Relaxed structures from a DFT study of interstitial Na at the threading screw (c-type) dislocation in AlN (P63mc)

They can include metastable forms and reference structures, such as a clean host or a free molecule. Learned potentials proposed many of the starting structures, and made any amorphous part.

The host after the guest has left (336 Al and 336 N atoms), relaxed in r2SCAN:
672
Lattice="17.0646 -18.8737 2.4891 20.2065 18.8737 -2.4891 0 0 9.9566" pbc="T T T"
N 26.645 11.677 -1.407
N 15.829 14.359 -1.365
N 17.371 11.688 -1.345
N 20.455 11.701 -1.212
N 23.551 11.697 -1.232
N 18.903 14.418 -1.129
N 22.004 14.409 -1.063
Al 14.229 9.9 -1.027
Al 26.672 9.874 -0.855
Al 15.79 12.566 -0.852
Al 15.798 7.23 -0.819
Al 17.347 9.896 -0.771
N 20.449 17.118 -0.83
Al 25.112 7.188 -0.714
Al 20.449 9.896 -0.651
Al 23.558 9.891 -0.679
Al 25.119 12.578 -0.672
Al 18.896 7.198 -0.636
Al 22.003 7.195 -0.599
Al 18.894 12.597 -0.64
Al 22.005 12.59 -0.58
Al 17.33 15.293 -0.563
Al 17.343 4.509 -0.541
Al 23.563 4.495 -0.472
Al 20.447 4.501 -0.44
Al 20.45 15.287 -0.416
Al 18.9 1.811 -0.208
Al 22.01 1.805 -0.186
N 31.185 1.737 -0.117
N 4.92 4.518 -0.115
Al 1.808 0.89 0.067
Al 4.902 0.889 0.079
Al 35.97 0.885 0.092
N 7.983 4.627 0.094
Al 14.121 -0.923 0.212
Al 23.562 -0.878 0.158
Al 7.942 0.933 0.247
Al 32.839 0.871 0.167
N 9.334 2.084 0.173
N 32.812 4.474 0.195
Al 26.676 -0.887 0.306
N 29.981 0.887 0.383
N 9.6 7.223 0.403
Al 15.77 -3.58 0.507
Al 6.459 3.604 0.475
N 11.156 9.911 0.546
N 11.068 -4.507 0.609
Al 25.095 -3.565 0.565
N 11.158 4.516 0.59
N 29.795 -4.498 0.654
Al 11.061 1.502 0.676
N 29.678 4.441 0.722
Al 12.668 -3.532 0.834
Al 29.849 -1.071 0.85
Al 7.983 6.361 0.807
N 12.708 7.217 0.762
Al 26.633 -6.275 0.905
Al 28.178 -3.595 0.942
Al 31.306 3.52 0.908
Al 9.45 3.781 0.881
N 28.187 7.176 0.915
N 14.258 9.91 0.874
N 31.477 -1.903 0.994
N 12.869 1.968 1.046
N 26.635 9.872 1.045
N 15.808 12.615 1.043
N 7.979 -4.49 1.061
N 14.277 4.561 1.105
N 15.814 7.218 1.081
N 17.359 9.909 1.128
Al 11.132 -6.291 1.189
N 9.562 -1.74 1.223
N 26.573 4.518 1.187
Al 11.118 6.316 1.169
N 25.067 7.201 1.181
N 20.446 9.903 1.25
N 23.537 9.903 1.222
N 25.093 12.596 1.231
Al 9.573 -9.002 1.335
Al 29.738 -6.28 1.263
N 4.902 -4.476 1.344
Al 29.773 6.248 1.307
N 18.896 7.19 1.264
N 21.986 7.191 1.303
Al 12.672 9.011 1.317
N 18.904 12.618 1.259
N 21.997 12.609 1.32
N 17.354 15.333 1.33
N 17.339 4.479 1.358
N 23.522 4.482 1.429
Al 9.566 -3.621 1.515
N 6.431 -1.774 1.524
N 20.431 4.479 1.461
Al 28.223 8.971 1.489
Al 14.224 11.702 1.457
N 20.452 15.313 1.482
Al 8.018 -6.305 1.56
Al 31.301 -3.638 1.558
N 34.396 -1.723 1.557
N 15.763 1.751 1.595
N 24.988 1.769 1.643
N 27.881 1.824 1.606
Al 12.701 3.688 1.565
Al 14.233 6.352 1.58
Al 15.785 9.015 1.619
N 3.351 -1.765 1.654
N 18.869 1.771 1.693
N 21.958 1.772 1.716
Al 28.113 3.666 1.73
Al 26.638 6.317 1.685
Al 25.098 8.992 1.74
Al 26.654 11.649 1.675
Al 17.337 11.7 1.732
Al 15.771 14.403 1.692
Al 17.33 6.302 1.823
Al 18.889 8.997 1.802
Al 21.995 8.996 1.847
Al 23.552 11.69 1.846
Al 6.47 -3.609 1.915
Al 15.767 3.611 1.927
Al 20.437 6.298 1.932
Al 23.542 6.3 1.895
Al 20.443 11.696 1.864
Al 18.883 14.397 1.946
N 17.304 -0.929 2.01
N 20.431 -0.923 2.01
N 1.803 0.932 1.967
N 4.905 0.935 1.985
N 35.953 0.945 1.986
Al 25.078 3.604 2.025
Al 22 14.386 2.014
Al 3.358 -3.597 2.065
N 14.095 -0.975 2.132
N 23.549 -0.929 2.063
N 7.946 0.943 2.111
N 32.75 1.022 2.083
Al 18.875 3.604 2.096
Al 21.979 3.603 2.125
N 26.652 -0.961 2.189
Al 7.886 -0.885 2.22
Al 32.818 -0.882 2.195
Al 10.675 -0.722 2.203
Al 29.298 0.838 2.24
Al 14.131 0.949 2.2
Al 20.443 17.077 2.247
N 18.874 -14.368 2.318
N 18.874 -3.609 2.278
N 21.992 -3.608 2.302
Al 4.895 -0.907 2.326
Al 35.957 -0.896 2.332
N 15.746 -14.372 2.404
N 15.753 -3.618 2.403
Al 1.8 -0.903 2.353
Al 17.309 0.912 2.355
Al 20.415 0.912 2.399
Al 23.488 0.913 2.415
Al 26.444 0.882 2.374
N 10.97 0.995 2.433
N 6.477 3.628 2.381
N 17.317 -11.684 2.51
N 20.431 -11.669 2.483
N 18.876 -8.984 2.525
N 17.319 -6.298 2.503
N 20.433 -6.288 2.454
N 25.104 -3.61 2.463
N 23.529 -11.63 2.605
N 15.764 -9.005 2.637
N 21.986 -8.965 2.56
N 23.551 -6.287 2.555
N 14.194 -11.689 2.691
N 25.107 -8.97 2.742
N 14.207 -6.343 2.701
N 12.639 -3.684 2.74
Al 15.743 -1.767 2.743
Al 18.873 -1.779 2.686
Al 21.988 -1.78 2.713
N 29.71 -0.93 2.691
Al 3.358 1.789 2.659
Al 34.402 1.789 2.736
N 9.554 3.703 2.74
N 8.027 6.337 2.707
Al 20.427 -15.287 2.843
N 26.663 -6.286 2.802
N 28.209 -3.607 2.832
Al 25.1 -1.779 2.839
Al 6.438 1.792 2.768
N 31.302 3.696 2.789
Al 17.323 -15.288 2.854
N 12.638 -9.003 2.895
Al 20.433 -4.472 2.933
Al 14.218 -15.294 3.017
Al 18.882 -12.59 3.026
N 11.067 -11.703 3.011
Al 17.33 -4.477 2.981
Al 23.538 -4.47 3.029
Al 9.493 1.856 3.041
Al 4.913 4.495 2.96
Al 15.777 -12.595 3.127
Al 21.977 -12.575 3.076
Al 17.336 -9.895 3.147
Al 20.432 -9.878 3.111
Al 18.885 -7.179 3.081
Al 21.982 -7.165 3.112
N 11.084 -6.308 3.09
N 11.159 6.288 3.07
Al 23.522 -9.852 3.227
N 9.534 -9 3.233
Al 15.791 -7.207 3.202
N 29.778 -6.26 3.164
Al 14.243 -4.541 3.187
Al 28.21 -1.782 3.223
Al 7.98 4.532 3.225
Al 32.902 4.539 3.248
N 29.74 6.294 3.208
N 12.708 8.984 3.217
Al 14.229 -9.898 3.329
Al 25.084 -7.169 3.288
Al 26.631 -4.475 3.29
Al 12.728 -1.96 3.326
Al 12.667 -12.603 3.379
N 9.426 -3.727 3.385
N 31.316 -3.512 3.45
Al 31.379 1.978 3.37
N 28.192 8.984 3.39
N 14.265 11.68 3.355
Al 26.636 -9.86 3.478
Al 12.679 -7.21 3.486
N 7.959 -6.334 3.461
N 12.669 3.528 3.463
N 14.248 6.28 3.475
Al 9.567 7.206 3.474
N 15.808 8.984 3.517
Al 11.12 -9.913 3.635
Al 28.188 -7.166 3.589
N 28.064 3.797 3.576
N 26.594 6.349 3.586
N 25.075 9.004 3.64
Al 11.123 9.901 3.625
N 17.369 11.682 3.629
N 26.635 11.669 3.577
N 15.843 14.367 3.582
Al 11.102 -4.518 3.674
Al 29.721 -4.47 3.742
Al 11.074 4.506 3.688
N 17.346 6.274 3.722
N 18.904 8.981 3.702
N 21.993 8.99 3.748
N 23.546 11.705 3.747
Al 9.568 -7.216 3.848
N 6.431 -3.576 3.825
N 10.966 -1.374 3.803
N 29.626 1.474 3.848
N 15.784 3.567 3.818
Al 29.757 4.512 3.808
N 20.44 6.278 3.832
N 23.529 6.284 3.798
N 20.454 11.698 3.766
N 18.91 14.406 3.849
N 25.069 3.583 3.936
Al 12.662 7.201 3.852
N 22.008 14.411 3.916
N 3.341 -3.568 3.965
N 18.882 3.576 3.995
N 21.976 3.576 4.026
Al 28.217 7.196 3.982
Al 14.226 9.891 3.952
N 7.908 -0.867 4.068
N 32.82 -0.811 4.081
N 14.122 0.869 4.115
Al 26.662 9.875 4.127
Al 15.792 12.571 4.109
N 20.464 17.114 4.148
Al 7.968 -4.597 4.176
Al 9.289 -2.056 4.207
Al 31.146 -1.729 4.169
N 4.884 -0.873 4.226
N 35.96 -0.863 4.226
N 17.306 0.879 4.248
N 26.529 0.854 4.22
Al 14.195 4.494 4.159
Al 15.774 7.198 4.158
Al 17.339 9.887 4.205
N 1.797 -0.872 4.253
N 20.421 0.883 4.299
N 23.509 0.882 4.316
Al 12.457 1.771 4.273
Al 27.932 2.064 4.294
Al 26.591 4.616 4.319
Al 18.882 7.193 4.34
Al 25.081 7.229 4.27
Al 20.443 9.895 4.327
Al 23.547 9.904 4.302
Al 18.894 12.589 4.336
Al 25.117 12.584 4.307
Al 4.901 -4.501 4.422
Al 17.311 4.498 4.434
Al 21.988 7.2 4.381
Al 22.003 12.594 4.399
Al 17.341 15.276 4.411
Al 20.428 4.502 4.538
Al 23.532 4.506 4.504
N 15.807 -1.823 4.639
N 18.897 -1.807 4.585
N 22.013 -1.806 4.613
Al 34.36 -1.783 4.614
N 3.392 1.817 4.559
Al 15.705 1.806 4.614
N 34.489 1.85 4.622
Al 20.454 15.284 4.561
N 20.433 -15.254 4.744
Al 3.348 -1.803 4.739
Al 6.434 -1.807 4.66
N 25.162 -1.802 4.74
N 6.525 1.815 4.669
N 17.32 -15.251 4.753
N 20.448 -4.49 4.834
Al 18.857 1.81 4.764
Al 21.968 1.813 4.806
Al 25.057 1.814 4.782
N 14.204 -15.236 4.907
N 18.884 -12.569 4.926
N 17.336 -4.504 4.881
N 23.573 -4.487 4.931
N 9.705 1.864 4.899
N 4.947 4.509 4.863
N 15.768 -12.566 5.026
N 21.993 -12.56 4.978
N 17.335 -9.89 5.046
N 20.443 -9.873 5.012
N 18.89 -7.188 4.982
N 22.002 -7.175 5.013
Al 1.834 0.892 5.045
Al 17.319 -17.082 5.15
N 23.55 -9.86 5.127
N 15.792 -7.226 5.101
N 14.269 -4.615 5.083
N 28.384 -1.78 5.135
Al 17.349 -0.88 5.082
Al 20.448 -0.881 5.087
Al 23.565 -0.88 5.137
Al 4.943 0.886 5.069
Al 36.019 0.896 5.06
N 8.063 4.525 5.116
N 32.921 4.628 5.143
N 14.214 -9.877 5.227
N 25.119 -7.18 5.188
N 26.7 -4.489 5.189
N 12.913 -2.075 5.16
Al 14.306 -0.925 5.237
Al 8.135 0.927 5.176
Al 33.002 0.952 5.228
N 31.622 2.108 5.178
N 12.657 -12.537 5.268
Al 26.72 -0.867 5.3
Al 18.882 -14.387 5.396
N 26.669 -9.875 5.377
N 12.651 -7.209 5.389
Al 18.893 -3.574 5.357
Al 21.998 -3.571 5.382
N 9.613 7.207 5.372
Al 15.782 -14.386 5.485
N 11.093 -9.893 5.536
N 28.23 -7.189 5.488
Al 20.44 -6.269 5.532
Al 15.794 -3.595 5.469
Al 25.11 -3.564 5.546
Al 6.484 3.587 5.47
N 11.156 9.895 5.524
Al 17.339 -11.691 5.588
Al 20.433 -11.678 5.56
Al 18.888 -8.979 5.602
Al 21.983 -8.964 5.641
Al 17.343 -6.283 5.577
Al 23.543 -6.265 5.634
N 11.089 -4.506 5.574
N 29.805 -4.505 5.637
N 11.181 4.51 5.582
Al 23.519 -11.657 5.692
Al 15.799 -9.002 5.717
N 9.539 -7.205 5.749
Al 11.184 -1.499 5.657
Al 29.9 1.452 5.668
N 29.763 4.504 5.703
N 12.705 7.2 5.749
Al 14.239 -11.674 5.764
Al 25.087 -8.968 5.82
Al 14.269 -6.35 5.793
Al 9.583 3.535 5.803
Al 8.022 6.304 5.778
Al 26.644 -6.268 5.879
Al 12.8 -3.773 5.869
Al 28.211 -3.548 5.915
Al 31.467 3.763 5.943
N 28.193 7.197 5.886
N 14.26 9.889 5.851
Al 12.68 -8.999 5.972
N 9.375 -1.961 6.02
N 14.266 4.491 6.042
N 26.646 9.896 6.027
N 15.832 12.561 6.011
Al 11.127 -11.685 6.094
N 7.967 -4.553 6.081
N 31.387 -1.829 6.094
N 28.097 1.92 6.13
N 15.809 7.194 6.054
N 17.365 9.886 6.104
Al 11.13 -6.306 6.154
Al 29.739 -6.284 6.246
N 12.681 1.741 6.21
N 26.622 4.538 6.22
Al 11.115 6.293 6.159
N 18.9 7.184 6.242
N 25.082 7.207 6.171
N 20.452 9.899 6.229
N 23.543 9.907 6.202
N 18.912 12.605 6.239
N 25.105 12.608 6.207
Al 9.575 -8.998 6.311
N 4.901 -4.468 6.323
N 17.343 4.481 6.337
Al 29.783 6.289 6.283
N 21.993 7.189 6.282
Al 12.673 8.996 6.296
N 22.005 12.61 6.299
N 17.367 15.305 6.322
N 20.444 4.476 6.44
N 23.543 4.476 6.405
Al 14.232 11.677 6.431
Al 9.544 -3.681 6.542
Al 31.317 -3.639 6.485
N 34.433 -1.766 6.512
N 15.816 1.779 6.518
Al 12.68 3.623 6.497
Al 14.229 6.306 6.534
Al 28.229 8.988 6.467
N 20.464 15.31 6.461
Al 8.012 -6.343 6.562
N 3.368 -1.761 6.64
N 6.48 -1.744 6.557
Al 15.785 8.995 6.593
Al 29.849 -1.059 6.713
N 18.895 1.774 6.665
N 22.004 1.773 6.704
N 25.133 1.762 6.675
Al 28.202 3.634 6.667
Al 26.662 6.333 6.687
Al 25.108 9.003 6.722
Al 17.354 11.669 6.711
Al 26.676 11.684 6.654
Al 15.824 14.307 6.693
Al 17.333 6.3 6.801
Al 18.896 8.988 6.781
Al 22.002 8.995 6.826
Al 20.453 11.691 6.844
Al 23.563 11.695 6.824
Al 6.476 -3.603 6.895
N 1.838 0.932 6.945
Al 15.776 3.614 6.905
Al 20.444 6.295 6.911
Al 23.553 6.298 6.874
Al 18.903 14.383 6.926
N 17.352 -17.049 7.046
Al 3.362 -3.593 7.048
N 17.347 -0.927 6.988
N 20.452 -0.921 6.988
N 23.568 -0.927 7.033
N 4.953 0.937 6.964
N 36.024 0.94 6.962
Al 25.113 3.61 7.011
Al 22.014 14.387 6.992
N 14.301 -0.939 7.104
Al 32.887 -0.9 7.122
N 33.029 0.928 7.075
N 8.158 0.981 7.096
Al 18.887 3.605 7.072
Al 21.999 3.603 7.109
Al 8.112 -0.942 7.166
N 26.706 -0.925 7.189
N 30.153 0.609 7.228
Al 11.581 0.713 7.192
Al 14.366 0.888 7.214
Al 20.465 17.077 7.224
N 18.893 -14.366 7.297
N 18.888 -3.607 7.258
N 22.001 -3.604 7.282
Al 1.815 -0.902 7.331
Al 4.933 -0.904 7.309
Al 35.972 -0.9 7.298
Al 17.353 0.914 7.329
Al 26.795 0.978 7.313
N 15.782 -14.354 7.384
N 20.44 -6.29 7.433
N 15.776 -3.62 7.375
N 25.117 -3.602 7.443
N 11.272 -1.003 7.422
Al 20.449 0.914 7.376
Al 23.573 0.913 7.386
N 6.5 3.626 7.366
N 17.332 -11.676 7.488
N 20.444 -11.673 7.462
N 18.885 -8.984 7.504
N 21.995 -8.975 7.541
N 17.329 -6.299 7.479
N 23.554 -6.287 7.534
N 23.553 -11.663 7.589
N 15.778 -8.989 7.617
Al 3.389 1.79 7.635
N 14.227 -11.64 7.666
N 25.108 -8.984 7.719
N 14.225 -6.327 7.694
N 12.695 -3.699 7.728
Al 18.898 -1.777 7.669
Al 22.007 -1.773 7.691
Al 6.512 1.775 7.703
Al 34.495 1.785 7.741
N 9.612 3.688 7.709
N 8.041 6.348 7.67
Al 17.344 -15.285 7.834
Al 20.446 -15.288 7.821
N 26.655 -6.315 7.777
N 28.202 -3.703 7.814
Al 15.814 -1.784 7.764
Al 25.126 -1.751 7.795
N 31.343 3.584 7.806
N 12.647 -8.984 7.874
Al 20.442 -4.472 7.912
Al 31.407 1.684 7.91
Al 4.926 4.489 7.942
Al 14.248 -15.267 7.978
Al 18.892 -12.588 8.005
N 11.091 -11.665 7.999
Al 17.343 -4.481 7.956
Al 23.545 -4.465 8.004
Al 12.756 -1.853 8.034
Al 15.791 -12.58 8.102
Al 21.989 -12.585 8.059
Al 17.344 -9.89 8.127
Al 20.438 -9.881 8.09
Al 18.891 -7.18 8.06
Al 21.987 -7.17 8.09
N 11.089 -6.28 8.056
N 29.781 -6.301 8.146
N 11.163 6.311 8.061
Al 23.532 -9.874 8.205
N 9.539 -8.975 8.213
Al 15.803 -7.198 8.19
Al 14.272 -4.524 8.215
Al 28.193 -1.898 8.223
Al 8.009 4.548 8.154
N 29.737 6.231 8.187
N 12.71 8.999 8.196
Al 14.243 -9.871 8.311
Al 25.079 -7.186 8.266
Al 26.613 -4.514 8.266
Al 9.525 1.965 8.296
Al 32.906 4.474 8.258
N 14.266 11.686 8.331
Al 12.714 -12.527 8.37
N 31.394 -3.692 8.383
N 9.577 -3.525 8.441
N 12.822 3.73 8.366
N 14.288 6.337 8.435
N 28.197 8.962 8.368
Al 26.636 -9.878 8.455
Al 12.683 -7.194 8.46
N 7.998 -6.274 8.458
Al 9.569 7.213 8.458
N 15.819 9.003 8.493
Al 11.126 -9.886 8.618
Al 28.184 -7.185 8.568
N 28.2 3.443 8.589
Al 11.147 4.523 8.648
N 26.646 6.264 8.58
N 25.093 8.98 8.619
Al 11.122 9.906 8.603
Al 11.173 -4.499 8.672
Al 29.736 -4.517 8.71
N 17.359 6.284 8.704
N 18.91 8.984 8.682
N 22 8.987 8.726
Al 9.584 -7.193 8.839
N 6.461 -3.56 8.786
N 11.285 1.374 8.784
N 15.816 3.581 8.815
Al 29.798 4.425 8.772
N 20.452 6.277 8.811
N 23.544 6.272 8.772
Al 12.679 7.219 8.818
N 3.359 -3.567 8.946
N 25.093 3.56 8.903
N 32.929 -0.868 9.003
N 18.904 3.576 8.971
N 21.999 3.574 9.007
Al 28.234 7.169 8.974
Al 8.048 -4.488 9.135
Al 31.535 -2.026 9.134
N 8.12 -0.862 9.081
N 14.343 0.87 9.06
Al 9.783 -1.766 9.241
N 1.817 -0.873 9.231
N 4.938 -0.871 9.203
N 35.985 -0.867 9.2
N 17.366 0.88 9.228
N 26.739 0.859 9.24
Al 12.96 2.061 9.191
Al 14.278 4.602 9.158
N 20.453 0.881 9.274
N 23.565 0.871 9.276
Al 26.687 4.471 9.258
Al 4.931 -4.489 9.398
N 3.358 1.819 9.534
Al 6.538 -1.799 9.577
N 18.877 -1.805 9.57
N 22.008 -1.803 9.593
Al 34.425 -1.801 9.608
N 6.444 1.832 9.599
N 34.383 1.815 9.646
N 17.337 -15.251 9.735
N 20.448 -15.253 9.721
Al 3.381 -1.8 9.709
N 15.733 -1.808 9.666
N 25.143 -1.804 9.7
Al 28.316 1.74 9.686
Al 15.814 1.812 9.655
Al 25.144 1.795 9.701
N 20.439 -4.489 9.812
N 14.228 -15.25 9.882
N 18.886 -12.566 9.906
N 17.312 -4.496 9.86
N 23.565 -4.487 9.906
N 12.552 -1.859 9.891
N 15.77 -12.565 10.003
N 21.998 -12.563 9.959
N 17.326 -9.881 10.027
N 20.44 -9.872 9.991
N 18.88 -7.183 9.961
N 21.997 -7.174 9.99
Al 17.355 -17.083 10.13
N 23.549 -9.859 10.103
N 15.766 -7.199 10.087
N 14.191 -4.519 10.106
N 28.28 -1.845 10.087
Al 17.317 -0.879 10.071
Al 20.44 -0.881 10.065
N 14.205 -9.884 10.211
N 25.112 -7.184 10.167
N 26.675 -4.505 10.169
N 12.657 -12.581 10.271
Al 18.88 -3.574 10.335
Al 18.892 -14.385 10.374
N 26.668 -9.871 10.356
N 12.635 -7.205 10.36
Al 21.991 -3.57 10.359
Al 15.789 -14.384 10.457
Al 20.435 -11.678 10.539
N 11.088 -9.909 10.518
N 28.225 -7.185 10.469
Al 20.433 -6.267 10.511
Al 17.337 -11.686 10.566
Al 18.884 -8.977 10.581
Al 21.981 -8.963 10.617
Al 17.331 -6.277 10.56
Al 23.538 -6.265 10.611
Al 23.526 -11.656 10.662
Al 15.785 -8.99 10.697
N 9.541 -7.203 10.737
Al 14.235 -11.687 10.75
Al 25.083 -8.968 10.798
Al 14.227 -6.299 10.766
Al 12.673 -8.998 10.952
Al 11.119 -11.711 11.07
N 17.311 -17.056 12.032
